Calculated properties

We ran GGA-PBEsol on Ti2CdI4 (C2/m) (+0.8% biaxial strain in the (001) plane) and found that its strain energy is 0.162 meV per atom and its average in-plane stress (σxx + σyy)/2 (tensile > 0) is 0.331 GPa.
We ran PET-OMAD-S (machine-learned potential) on intermetallic Nb8Au (I4/mmm) (ε_biax = +2% in the (001) plane, all other strains zero) and found that its strain energy is 14.23 meV per atom and its average in-plane stress (σxx + σyy)/2 (tensile > 0) is 6.256 GPa.
We ran Stillinger-Weber (force field) on CdZnSSe (P6_3mc) (+2% biaxial strain parallel to (10-10)) and found that its strain energy is 7.867 meV per atom and its average in-plane stress (σxx + σyy)/2 (tensile > 0) is 2.599 GPa.
We ran GGA-PBEsol on TlRbLi2TeSe (Pm) (+1.5% biaxial strain in the (001) plane) and found that its strain energy is 1.442 meV per atom and its average in-plane stress (σxx + σyy)/2 (tensile > 0) is 0.597 GPa.
We ran r²SCAN+D3(BJ) on Nb2GeSe2 (R-3m) (-2.4% uniaxial strain along [1-100]) and found that its strain energy is 3.763 meV per atom and its uniaxial stress (+ tensile, − compressive) is -2.591 GPa.
We ran MACE-MPA-0 (machine-learned potential) on strontium indium oxide (Sr6In2O) (Fm-3m) (+0.5% [111] uniaxial strain) and found that its strain energy is 0.131 meV per atom and its uniaxial stress (+ tensile, − compressive) is 0.247 GPa.
When Ta4SeS11 (Pm) (+1% biaxial strain parallel to (010)) is calculated with r²SCAN+D3(BJ), the strain energy is 1.403 meV per atom and the average in-plane stress (σxx + σyy)/2 (tensile > 0) is 1.205 GPa.
We ran PET-OMat-S (machine-learned potential) on TiAl3-type Pd3In (under +1.2% shear between [100] and [001]) and found that its strain energy is 0.557 meV per atom and its shearing stress (τ) is 0.890 GPa.
When NaCa2Ga4 (Immm) (-0.75% biaxial strain in the (100) plane) is calculated with r²SCAN (remark: doubtful), the strain energy is 0.833 meV per atom.
When Sb2Se2Te (R-3m) (+2% [0001] uniaxial strain) is calculated with DFT-LDA, the strain energy is 1.294 meV per atom and the uniaxial stress (+ tensile, − compressive) is 0.787 GPa.
When sodium niobium oxide (NaNbO3) (P4mm) (under +5.4% shear between [001] and [110]) is calculated with DFT-LDA, the strain energy is 5.745 meV per atom and the shearing stress (τ) is 3.102 GPa.
When chalcopyrite AgInSe2 (I-42d) (+1% biaxial strain in the (110) plane, other dimensions held) is calculated with r²SCAN, the strain energy is 1.874 meV per atom and the average in-plane stress (σxx + σyy)/2 (tensile > 0) is 1.087 GPa.
When AgAlS2 (Pna21) (+1.5% uniaxial strain along [001]) is calculated with GGA-PBEsol, the strain energy is 1.300 meV per atom and the uniaxial stress (+ tensile, − compressive) is 1.341 GPa.
When C8H5ClN4 (P-1) (-0.5% biaxial strain in the (001) plane) is calculated with CHGNet 0.3.0+D3(BJ) (machine-learned potential), the strain energy is 0.625 meV per atom and the average in-plane stress (σxx + σyy)/2 (tensile > 0) is 0.290 GPa.
We ran TM on In5AlAs4Sb2 (Pmm2) (under +5.4% shear between [010] and [100]) and found that its strain energy is 4.185 meV per atom and its shearing stress (τ) is 0.847 GPa.
We ran MEAM (force field) on 21R-SiC (under +4.5% shear between [1-100] and [0001]) and found that its strain energy is 7.549 meV per atom and its shearing stress (τ) is 5.298 GPa.
When hafnium zirconium nitride (Hf2Zr3N4) (P-3m1) (+1.5% biaxial strain parallel to (0001)) is calculated with r²SCAN-L, the strain energy is 7.211 meV per atom and the average in-plane stress (σxx + σyy)/2 (tensile > 0) is 6.160 GPa.
When Pd3Au2Ga2 (C2/m) (-3% uniaxial strain along [001]) is calculated with PET-OMAD-S (machine-learned potential) (remark: doubtful: the cells may differ in a second way, such as a distortion that only some of them made, so their differences needn't come from the stated change), the strain energy is 2.947 meV per atom and the uniaxial stress (+ tensile, − compressive) is -1.082 GPa.
We ran SevenNet-0 (machine-learned potential) on intermetallic RhNiAgIn3 (Amm2) (+1% biaxial strain parallel to (001)) and found that its strain energy is 1.183 meV per atom and its average in-plane stress (σxx + σyy)/2 (tensile > 0) is 1.062 GPa.
We ran Stillinger-Weber (force field) on Cd5Zn2S6Se (R3m) (-1% [0001] uniaxial strain) and found that its strain energy is 0.842 meV per atom and its uniaxial stress (+ tensile, − compressive) is -1.139 GPa.
We ran GGA-PBEsol on antiperovskite Li3SeH (+1% biaxial strain parallel to (111)) and found that its strain energy is 0.564 meV per atom and its average in-plane stress (σxx + σyy)/2 (tensile > 0) is 1.032 GPa.
When Ta2SnO6 (C2/c) (+2% uniaxial strain along [010]) is calculated with r²SCAN+D3(BJ)-ATM, the strain energy is 2.520 meV per atom and the uniaxial stress (+ tensile, − compressive) is 3.192 GPa.
When InGa3Sb3As (R3m) (-2% uniaxial strain along [11-20]) is calculated with vdW-DF2, the strain energy is 2.380 meV per atom and the uniaxial stress (+ tensile, − compressive) is -1.131 GPa.
When Li6UO6 (R-3m) (+3% biaxial strain in the (0001) plane) is calculated with r²SCAN+D4, the strain energy is 11.67 meV per atom and the average in-plane stress (σxx + σyy)/2 (tensile > 0) is 5.301 GPa.
We ran r²SCAN on Ga3Al2As5 (I-4m2) (+1% biaxial strain in the (001) plane) and found that its strain energy is 1.639 meV per atom and its average in-plane stress (σxx + σyy)/2 (tensile > 0) is 1.184 GPa.
When magnesium palladium oxide (Mg2PdO3) (Immm) (under +2.25% shear between [100] and [010]) is calculated with MACE-MPA-0 (machine-learned potential), the strain energy is 1.123 meV per atom and the shearing stress (τ) is 1.552 GPa.
When CuCdGe2As4 (I-4) (-2.4% biaxial strain parallel to (001)) is calculated with GGA-PBEsol, the strain energy is 6.195 meV per atom and the average in-plane stress (σxx + σyy)/2 (tensile > 0) is -1.881 GPa.
When Na2Ga2SeTe3 (Fmm2) (-2.4% biaxial strain parallel to (010)) is calculated with SevenNet-l3i5 (machine-learned potential), the strain energy is 5.487 meV per atom and the average in-plane stress (σxx + σyy)/2 (tensile > 0) is -1.349 GPa.
We ran PET-OMat-S (machine-learned potential) on Sr3N2 (C2/m) (-3% uniaxial strain along [100]) and found that its strain energy is 3.016 meV per atom and its uniaxial stress (+ tensile, − compressive) is -1.436 GPa.
We ran GGA-PBEsol on Sc2Al3BN6 (R3) (+2% biaxial strain parallel to (0001)) and found that its strain energy is 7.147 meV per atom and its average in-plane stress (σxx + σyy)/2 (tensile > 0) is 5.329 GPa.
We ran SevenNet-0 (machine-learned potential) on Hg3ZnSTe3 (R3m) (under +3.6% shear between [11-20] and [0001]) and found that its strain energy is -4.483 meV per atom and its shearing stress (τ) is 0.310 GPa.
We ran AM05 on InAl3BAs5 (R3m) (under +2.25% shear between [11-20] and [1-100]) (remark: doubtful: the k-mesh, or the interpolation on it, may be too coarse) and found that its strain energy is 1.064 meV per atom and its shearing stress (τ) is 0.765 GPa.